According to TM, Co$_{2}$NiGa (P4/mmm) (↑↓↑↓ spin order) has a density of states within about 0.4 eV of the Fermi energy of 1.262 states/eV per atom, a maximum spin magnetic moment on a single atom of 1.219 Bohr magnetons and an energy referenced to the solution from a parallel initial spin alignment of 126.4 meV per Co atom.